SnHfO3 (R3m), -4.5% biaxial strain in the (0001) plane, other dimensions held by DD-r2SCANH => calculated minimum direct band gap 4.129 eV
TiRuNiAl (F$\bar{4}$3m) by GGA-PBEsol => average volume per atom 13.1 Å³ per atom
Ta$_2$PtPd (Cmmm) by GGA-PBEsol => K$_0$ 251 GPa
MgSnO$_3$ (P2$_1$/m), -3% (001) biaxial strain by rVV10 => wavenumber of the lowest-lying optical phonon at the Brillouin zone centre (negative if imaginary) 76.73 1/cm